GLLB-SC predicts that ordered Sn0.1Si0.4Ge0.5 (I-4) (+0.8% uniaxial strain along [001]) has a hole mass (harmonic mean over directions) of 0.151 m_e.

r2SCAN gives Si3TiO8 (Cmmm) (remark: doubtful) a hole mass (harmonic mean over directions) of 1.324 m_e.

PBEsol predicts that HfSi3O8 (P-4m2) (remark: doubtful) has a hole mass (harmonic mean over directions) of 1.733 m_e.

PBEsol gives Ga3PAs2 (P3m1) a hole mass (harmonic mean over directions) of 0.115 m_e.

LDA gives TaAgO3 (R-3c) (+0.75% uniaxial strain along [0001]) a hole mass (harmonic mean over directions) of 1.629 m_e, an energy relative to the unstrained cell of 0.324 meV/atom and a uniaxial stress, positive in tension of 1.221 GPa.

PBE predicts that ordered LiBr0.75Cl0.25 (Pm-3m) has a hole mass (harmonic mean over directions) of 1.179 m_e.

r2SCAN gives MnZrO3 (R3c) (-2% biaxial strain in the (0001) plane) (remark: doubtful) a hole mass (harmonic mean over directions) of 5.716 m_e.

PBEsol gives wurtzite AlP (P63mc) a hole mass (harmonic mean over directions) of 0.448 m_e, a shear modulus (Hill average) of 44.07 GPa, a Young's modulus (Hill average) of 113.1 GPa, an elastic constant C11 of 152.1 GPa and an elastic constant C12 of 61.29 GPa.